Simulation summary

Compound; Symmetry; Method; ΔHf [eV atom⁻¹]
FeO₄₈PSi₂₂; P1, #1; DFT (r2SCAN); -2.92